First-principles data

[r²SCAN+rVV10] Si(OEt)4 adsorbed on TiN(111), with a full layer of NH in the places of the next N, coverage 0.68 per nm², intact (remark: an idealized termination): surface deformation energy = 0.04 eV, adsorbate strain energy (distortion/interaction analysis) = 0.04 eV, E_int between the deformed adsorbate and surface = -0.93 eV, E_ads,nl (nonlocal dispersion part of the adsorption energy) = -0.64 eV
[HISS] substitutional F at the O site in low-density amorphous InGaZnO4 (ρ = 5.24 g/cm³), O site, pre-defect bonds 1.86/1.90 Å to Ga and 2.03/2.27 Å to Zn, E_F = E_C, vs. ½F2 and ½O2 (remark: a learned potential made the glass; not checked against measurements; one site in one model; the ion has left its site, so it's more like an interstitial near a neutral vacancy): charged-state formation energy (q = -1) = 0.48 eV
[CCSD(T)//ωB97X-D3(BJ)] the gas-phase abstraction HfCl4 + H → HfCl3 + HCl (remark: the same calculation in ωB97M-V missed its lab check on transition metals' reaction enthalpies; strong spin-orbit coupling is left out): molar reaction enthalpy Δ_rH at T = 298 K = 70.1 kJ/mol
[scalar-relativistic Hartree-Fock] an isolated pair of neutral V and Se atoms, lowest electronic state found, spin-unrestricted (remark: unlike r2SCAN's): net number of unpaired electrons at 1 Å = 5, net number of unpaired electrons at 1.3 Å = 5